Calculated properties

* MgZnTi2O6 (No. 146): G0W0 from r2SCAN (with r2SCAN's spin-orbit coupling added) calculated smallest direct gap from G0W0 with spin-orbit coupling 5.46 eV, calculated G0W0+SOC direct–fundamental gap difference 0.06 eV
* AgGa7Si8O28 (No. 1): DFT (r2SCAN) heat of formation -2.41 eV atom⁻¹
* La3MgO (No. 221): DFT (r2SCAN) net magnetization 0.00 μ_B/atom
* indium tantalate (No. 15): DFT (r2SCAN) net magnetization 0.00 μ_B/atom
* KIn2Bi3 (P-421m), (100) surface: r2SCAN+rVV10 γ_surf 0.42 J m-2
* barium tetragermanate-type BaSi4O9 (No. 150), Li_i: r2SCAN, against HSE06's band edges donor ionization energy 0.47 eV, ionization energy of the deepest defect level, measured from the nearer band edge 0.47 eV
* KTl3Se2 (No. 12), (401) slab: r2SCAN+rVV10 (remark: perhaps lowered by a distortion) γ_surf 0.25 J m-2
* PmTiSbO6 (No. 149): hybrid DFT (HSE06) (remark: 4f levels left out) calculated band gap 4.75 eV
* Ni2Ga3 (No. 164): DFT (r2SCAN) bulk modulus B_0 144 GPa
* strontium arsenate (No. 166), (01-15) slab: DFT (r2SCAN) γ_surf 0.75 J m-2
* Ca2OsSi2 (No. 12): DFT (r2SCAN) shear elastic modulus 49 GPa, E 119 GPa
* pyrochlore lutetium titanate: hybrid DFT (HSE06) calculated E_g (direct) 4.47 eV, calculated band gap with SOC 4.43 eV, crystallographic density D_x 7.42 g cm⁻³, decomposition energy ΔE_d (compound minus competing phases) 21 meV/atom; vs experimental value: density 7290 kg/m³, or 7.29 g/cm³
* MgInGaTe4 (No. 82), (103) slab: r2SCAN+rVV10 γ_surf 0.53 J m-2
* Mg2ZnSeS2 (No. 36): HSE06+D3 calculated E_g (direct) 4.00 eV, calculated band gap with SOC 3.93 eV, crystallographic density D_x 3.23 g cm⁻³, decomposition energy ΔE_d (compound minus competing phases) 95 meV/atom
* β-tin tetraborate, (100) slab: DFT (r2SCAN) γ_surf 0.67 J m-2
* Cu2ZnGeTe3S (No. 8): r2SCAN+rVV10 elongation of the Wulff polyhedron 1.04, flatness of the equilibrium crystal habit 1.06, Wulff area ratio A_{hkl}/A_total for the dominant form 18 %, weighted surface energy of the Wulff shape 0.527 J m-2, ΔE_f (5 nm particle) -0.166 eV atom⁻¹, Wulff crystal sphericity 0.96
* MnFeGa2 (I4/mmm), (112) surface, slab: large: BEEF-vdW, on RPBE's structures BEEF-vdW oxygen adsorption energy E_ads -0.26 eV
* Zn2SnGeP4 (I-4), P vacancy: the study of a defect in DD-RSH-CAM (with r2SCAN's lattice and size correction) E_A − E_VBM of the defect (DD-RSH-CAM) 0.99 eV, depth of the deepest anion vacancy level from the nearest band edge (DD-RSH-CAM) 0.99 eV, E_C − E_D (DD-RSH-CAM) 1.45 eV
* ThTaB4 (No. 65), nonmagnetic calculation: r2SCAN+rVV10 heat of formation -0.68 eV atom⁻¹
* CaZn5 (No. 191): r2SCAN+rVV10 shear elastic modulus 50 GPa, E 123 GPa
* YGa2 (No. 191): r2SCAN+rVV10 weighted surface energy of the Wulff shape 1.35 J m-2, flatness of the equilibrium crystal habit 1.07, elongation of the Wulff polyhedron 1, Wulff crystal sphericity 0.92, ΔE_f (5 nm particle) -0.563 eV atom⁻¹
* BaPt6B4 (No. 164): DFT (r2SCAN) elongation of the Wulff polyhedron 1.56, flatness of the equilibrium crystal habit 1, Wulff area ratio A_{hkl}/A_total for the dominant form 29 %, weighted surface energy of the Wulff shape 1.23 J m-2, ΔE_f (5 nm particle) -0.345 eV atom⁻¹, Wulff crystal sphericity 0.94
* Hg3BeS4 (No. 121), neutral V_Hg: DFT (r2SCAN) change in net magnetic moment per vacancy 0.00 Bohr magnetons
* Ba2NbO(PO4)2F (No. 1): hybrid DFT (HSE06) calculated E_g (direct) 4.92 eV, calculated band gap with SOC 4.86 eV